Computed values

NiGeS (Pca2₁); r²SCAN; net spin moment 0.0 μ_B/atom
GeSiO4 (P-421m); r²SCAN; hole effective mass in the heaviest direction 10.73 m0; vertical energy spacing from the valence band edge to the next band below 0.00 eV; smallest vertical gap to the next band up among states near the conduction band edge 1.87 eV; minimum energy spacing between the highest and second-highest valence bands near the band edge 0.00 eV; absolute CBM offset between spin channels 0.00 eV; splitting between the spin-up and spin-down valence band maxima 0.00 eV
K4TaSe4F (P-43m); r²SCAN; net spin moment 0.0 μ_B/atom
TaGe (Pnma); r2SCAN+rVV10; formation energy per atom -0.1 eV/atom
Ti₂OsRh intermetallic (Fm3̄m); GGA-PBEsol; calculated density 11.22 g/cm³; N(E_F) 0.86 per eV per atom
Nd₂Mg₃O₂Br₈ (P3̄m1); r²SCAN; calculated density 4.28 g/cm³; energy above the lowest-energy combination of other phases 28 meV/atom
β-Bi₂O₃; HSE; theoretical minimum direct band gap 2.56 eV [experimental value: band gap 2.58 eV (β, tetragonal)]
Y₃TcRuSi₃ (yttrium technetium ruthenium silicide) (Cmc2₁); r²SCAN; cell volume per atom 19 Å³/atom
HgZnSe₂ (mercury zinc selenide) (P4̄m2); r2SCAN+rVV10; hot-electron energy loss rate due to polar optical phonons 0.243 eV/ps; hot-electron effective mass 0.067 m0; power loss per hot hole to polar phonons 0.734 eV/ps; hot-hole effective mass 0.490 m0; 1/ε_∞ − 1/ε_0 entering the cooling rate 0.0512
K₂PtTe (potassium platinum telluride) (Cmcm); r2SCAN+rVV10; theoretical Kane energy at the minimum direct band gap 0.55 eV; theoretical blueshift of the optical absorption onset from the electronic band gap 0.06 eV
Li2Mg4Hf9N14 (C2/m); r2SCAN+rVV10, for the best-conducting or the mean polarisation (remark: above a zero of ε1 at 1.32 eV that is too damped to count); E_pl of the lowest plasmon mode (best-conducting or average polarization) 21.37 eV
FeMo₂S₄ (iron molybdenum sulfide) (C2/c); r²SCAN; conduction-band effective mass 2.99 m0
L12 Ni₃Ge; r²SCAN; net spin moment 0.0 μ_B/atom
Pd3Bi2Se2 (C2/m); r2SCAN+rVV10; cell volume per atom 22 Å³/atom
Cs₈Zr₄SbF₂₁ (P1); r²SCAN; cell volume per atom 22 Å³/atom
AgNbO3 (Pm-3m); r²SCAN; electron density-of-states effective mass 1.80 m0; electron effective mass in the lightest direction 0.44 m0; electron effective mass in the heaviest direction 0.44 m0; energy of the next band above the CBM at the same k-point, relative to the CBM 2.59 eV; density of states effective mass of holes m_dh 4.00 m0; minimum eigenvalue of the hole effective-mass tensor 1.85 m0
GaSi2P (R3m); r2SCAN with independent particles and HSE06's gap, where absorption reaches 1 per μm (remark: by direct transitions alone, 1.12 eV above the indirect gap); E(α = 1 μm⁻¹) 2.59 eV
CaNbVO₆ (calcium niobium vanadium oxide) (P1); HSE; theoretical minimum direct band gap 4.19 eV
rock-salt SnS (Fm-3m); optB86b-vdW; calculated density 5.12 g/cm³; energy above the lowest-energy combination of other phases 40 meV/atom; N(E_F) 0.01 per eV per atom [experimental value: SnS (Pnma): density 5.08 g/cm³ (288 to 298 K)]
LiRuPdGe (lithium ruthenium palladium germanide) (Pnma); r²SCAN; current spin polarisation (positive for majority spin) 0.0 %; lowest plasma frequency ω_p along any direction 4.26 eV; maximum plasma frequency over all directions 4.97 eV; resistivity scaling figure of merit ρ_0 × λ 13.7 10⁻¹⁶ Ω m²; ρ × λ (best axis) 12.4 10⁻¹⁶ Ω m²; highest ρλ among the transport axes 14.6 10⁻¹⁶ Ω m²
Na2MoO4 (Fddd); r²SCAN; static relative permittivity 8 [experimental value: Na2MoO4 (Fd-3m): static permittivity 4.1 (ceramic, microwave, 13.394 GHz)]
MoSe2 (Pnnm); r2SCAN+rVV10; calculated density 7.35 g/cm³; energy above the lowest-energy combination of other phases 318 meV/atom; cohesive energy (E_coh) 4.24 eV/atom; N(E_F) 0.35 per eV per atom [experimental value: MoSe2 (2H, P63/mmc): density 6.9 g/cm³; MoSe2 (P63/mmc): cohesive energy 4.55 eV per atom (heats of formation)]
Ti₄C₃ (titanium carbide) (C2/m); r²SCAN; net spin moment 0.0 μ_B/atom
NiPdH₂ (nickel palladium hydride) (R3̄m); r²SCAN; ω_max(Γ) without LO-TO splitting 807 1/cm; lowest optical phonon frequency 56 1/cm; vibrational frequency of hydrogen moving in phase with its own copies 553 1/cm
CsLiZnSe2 (I-4m2); r²SCAN; high-frequency relative permittivity 4.77
Chevrel-phase KMo₆S₈, wavelength: 633, thickness: 10; r²SCAN; lowest principal plasma energy 1.41 eV; second-largest principal plasma energy ħω_p as a fraction of the largest 1; reflectivity at 633 nm 38 %; plasmonic figure of merit −ε′/ε″ at 633 nm 0.00; CIELAB L* 70; colour coordinate a* -2
Cu₂SbAsS₄ (P2₁/c); HSE; theoretical minimum direct band gap 1.55 eV
Sc₂Zr₂Pt₃Cu intermetallic (Pn3̄m); r2SCAN, from the optical spectrum; Drude plasma frequency 4.84 eV
RbKAu2 (Fm-3m); r2SCAN+rVV10; net spin moment 0.0 μ_B/atom
Cs₂Ni₃S₄ (cesium nickel sulfide) (P6₃/mmc); HSE; theoretical bandgap 2.4 eV
β-Ta₂H; r2SCAN+rVV10; theoretical bandgap 0.0 eV
NaMgBi intermetallic (P4/nmm); r2SCAN+rVV10; formation energy per atom -0.5 eV/atom